{"formula": "pristine (100) facet of Cu", "case": "ordered monolayer of the thiol C11H25NS (R-SH → RS* + ½ H2, R = 11-aminoundecyl), 3.94 molecules per square nanometre, with 1 in the computational cell", "xc": "rev-vdW-DF2", "remark": "not checked against measurements", "work function of the unfunctionalized surface [eV]": 4.84}
{"formula": "wurtzite AlN", "sg": "P63mc", "case": "W dopant on an Al site, charge +2, spin 1/2, about Cs symmetry, nucleus: Al with 4 N at 1.85 to 1.94 Å, 3.21 Å from the atom with the most spin, mean of 2 alike", "xc": "DD-PBE0 on HSE06 geometries", "remark": "the isotropic part lacks core polarization", "²⁷Al isotropic hyperfine coupling constant [MHz]": 23.5, "b(²⁷Al) = (A∥ − A_iso)/2 [MHz]": 2.20}
{"formula": "an NbOI2-type monolayer of NbOI2", "case": "at -2% strain along the halogen-bridged axis with the other axis held, in a form with no polar shift, on the polar form's lattice", "xc": "HSE06 on r2SCAN+rVV10 geometries", "remark": "not checked against measurements", "energy referenced to the polar configuration [meV per 8-atom cell]": 58.50}
{"formula": "α-quartz SiO2", "sg": "P3221", "case": "S dopant on an O site paired with a vacancy on the O sublattice, ground-state configuration in each charge state", "xc": "DD-r2SCAN", "remark": "not checked against measurements", "lowest eigenvalue of the elastic dipole tensor in charge state 0 (positive for lattice expansion) [eV]": -7.5, "intermediate eigenvalue of the elastic dipole tensor in charge state 0 (positive for lattice expansion) [eV]": 3.2, "largest principal value of the elastic dipole tensor in charge state 0 (positive for lattice expansion) [eV]": 12.0}
{"formula": "Ti_Si at the coincidence interface of tetragonal WSi2(110) with 3C-SiC(111) terminated by Si", "case": "one solute per 0.71 nm² of interface, lattice-matched at 4:9 surface cells with a 0.2° twist, mismatch strain of -1.7% and -2.5% taken up by SiC", "xc": "RPBE", "remark": "the same calculation in r2SCAN missed its lab check; an idealized interface, with no sites tried inside the SiC; includes a transfer of charge that parted faces wouldn't have", "ΔW_sep per solute atom (Rice-Wang), solute on the SiC fracture surface, negative for embrittlement [eV]": 1.66}
{"formula": "Ruddlesden-Popper Sr5Ti4O13 with 2 K for Sr and 2 Ta for Ti in 2 formula units", "case": "lowest arrangement found, stress-free, space group C2", "xc": "DD-PBE0 on r2SCAN+rVV10 geometries", "remark": "not checked against measurements", "calculated band gap [eV]": 3.73}
{"formula": "Zn(ads) on Rh(111) predosed with Zn to 15.9 atoms per nm²", "case": "supercell area of 1.57 nm²", "xc": "rev-vdW-DF2", "nearest-neighbour distance from adsorbate Zn to surface Zn [Å]": 2.63}
{"formula": "InP", "sg": "F-43m", "case": "lattice In atom given an initial recoil energy, single 11.9 eV recoil event, 4 P nearest neighbours, 144-atom supercell at 0 K, initial velocity ~3° from [111] and 3° from the vector to one of those neighbours, aimed to miss the P atom 2.5 Å ahead by 0.1 Å", "xc": "r2SCAN molecular dynamics", "recoil atom kinetic energy after 73.28 fs [eV]": 1.07, "recoil atom kinetic energy after 114.93 fs [eV]": 0.58, "recoil atom kinetic energy after 167.11 fs [eV]": 0.35, "recoil atom kinetic energy after 250.59 fs [eV]": 0.27, "recoil atom kinetic energy after 375.81 fs [eV]": 0.22, "recoil atom kinetic energy after 558.42 fs [eV]": 0.01}
{"formula": "t-HfO2", "case": "In dopant on a Hf site", "xc": "r2SCAN with HSE06 band edges", "remark": "the host's gap may be too narrow; the carriers probably lie mostly on the host's atoms; set by a bond between the host's own atoms, which hardly bind the guest; this method missed its lab check", "transition level ε(+1/-1) measured from the VBM [eV]": 1.37, "transition level ε(+1/-1) measured down from the CBM [eV]": 5.00}
{"formula": "antiferrodistortive SrTiO3", "case": "Mo dopant on a Ti site, charge 0, spin 1, about C4h symmetry, nucleus: Ti with 6 O at 1.88 to 1.99 Å, 3.9 Å from the atom with the most spin, mean of 2 alike", "xc": "PBEsol on HSE06 geometries", "remark": "hardly checked against measurements for such a metal; much of the isotropic part may be the PAW potential's error; some of the distortion may be the host's own; the orbital term is left out, and may be large", "isotropic hyperfine parameter a for ⁴⁷Ti [MHz]": 2.57}
{"formula": "hydroxylated α-Al2O3(0001) with a bridging OH density of 15.3 nm⁻²", "case": "band of the O-H stretch of weakly hydrogen-bonded OH bonded to two Al (the higher in wavenumber of 2 such; 2 modes per cell) at the reacting site after the step Ru(chd)(CO)3 → Ru(chd)(CO)2* + CO (chd = 1,3-cyclohexadiene), 1.4 nm² surface cell", "xc": "GGA-PBEsol", "remark": "the product may have lower forms", "mean bond distance of the stretching bonds [Å]": 0.970}
{"formula": "product complex of the gas-phase ligand exchange Ni(CH2CHCH2)Cp + SiCl(CH3)3 → NiCpCl + Si(CH2CHCH2)(CH3)3", "case": "multiplicity = 1", "xc": "ωB97X-D3(BJ)", "entropy with respect to the infinitely separated reactants (298 K, 1 bar) [J/(mol K)]": -177.0, "net Hirshfeld charge on the first reactant moiety [e]": 0.21}